DFT results

Ga3Cu3Te4Se2 (C2, monoclinic), chromium on the copper site by r2SCAN+rVV10, against HSE06's band edges -> EC − ED 0.77 eV, deepest defect level measured from the nearest band edge 0.54 eV, defect emission peak energy 0.67 eV, classical barrier for nonradiative carrier capture 1.14 eV
realgar (arsenic monosulfide) (P21/c, monoclinic), molybdenum on the arsenic site by r2SCAN+rVV10, against HSE06's band edges -> EC − ED 1.44 eV, energy of the defect's acceptor level (E_VBM = 0) 1.60 eV, deepest defect level measured from the nearest band edge 0.82 eV, defect emission peak energy 1.30 eV, classical barrier for nonradiative carrier capture 3.14 eV